Calculated properties

formula; space group; theory; remark; highest-frequency Γ mode without LO–TO splitting [cm⁻¹]
MgPb2Zn2S5; R3m, No. 160; PET-OMat-S (machine-learned potential); without LO-TO splitting; 307